Simulation summary

[r2SCAN] WO3 [P2]: ρ_calc = 6.73 g/cm³, energy above the convex hull of competing phases = -44 meV per atom, E_coh per atom = 6.43 eV per atom [lab value: WO3 (P21/c): cohesive energy = 2439.8 kJ/mol, or 6.3217 eV per atom (atomisation enthalpy at 298 K); WO3 (monoclinic, P21/c): density = 7.2 g/cm³]
[r2SCAN] Cs2GaP [#69]: ρ_calc = 4.05 g/cm³, energy above the convex hull of competing phases = 90 meV per atom, E_coh per atom = 2.29 eV per atom, electronic density of states at the Fermi level N(EF) = 0.27 per eV per atom
[r2SCAN+rVV10] HgAuGaTe2I2 [#4]: ρ_calc = 6.60 g/cm³, E_coh per atom = 2.47 eV per atom
[r2SCAN+rVV10] Ru3In2Sb5 [#217]: ρ_calc = 9.25 g/cm³, energy above the convex hull of competing phases = 45 meV per atom, E_coh per atom = 4.17 eV per atom
[r2SCAN+rVV10] Tl2HgSnTe4 [#121]: ρ_calc = 7.90 g/cm³, energy above the convex hull of competing phases = -17 meV per atom, E_coh per atom = 2.66 eV per atom
[r2SCAN] Hf3(BO3)4 [#220]: ρ_calc = 5.85 g/cm³, energy above the convex hull of competing phases = 221 meV per atom, E_coh per atom = 7.04 eV per atom
[r2SCAN] Y2O3 [#167]: ρ_calc = 5.15 g/cm³, energy above the convex hull of competing phases = 50 meV per atom, E_coh per atom = 7.17 eV per atom [lab value: Y2O3 (Ia-3): density = 5.01 g/cm³ (theoretical density), cohesive energy = 7.257 eV per atom (heats of formation)]
[r2SCAN] YNb3O6 [P63/mcm]: ρ_calc = 6.03 g/cm³, energy above the convex hull of competing phases = -27 meV per atom, E_coh per atom = 7.04 eV per atom